DFT results

Compound, Symmetry, Method, States at the Fermi level [per eV per atom]
Pt2Rh8Cr, C2/m, r²SCAN, 1.09
BaAs3, C2/m, r²SCAN+rVV10, 0.058
YYb3S6, P21/m, r²SCAN, 0.54
LaAu2GaAl4, P4/nmm, r²SCAN, 0.24
Sr2Ir3ZnGa4, P-4m2, r²SCAN, 0.45
ZnMgLa, Pmma, r²SCAN, 0.72
Hf2MnRh, Fm-3m, r²SCAN, 0.25
LaTaCo, P4/nmm, r²SCAN, 0.79
FeNi3Al, C2/m, r²SCAN, 0.78
Sn5In6, C2/m, r²SCAN, 0.45
SrY5In6, Immm, r²SCAN, 0.47
RhFeF, P2/m, r²SCAN, 0.51
NiCr7O12, R3c, r²SCAN+U, 0.26
Ba3Pt2Zn9, Immm, r²SCAN, 0.51
Cd2AgCe, Fm-3m, r²SCAN, 0.46
Co2WB4, Immm, r²SCAN, 0.22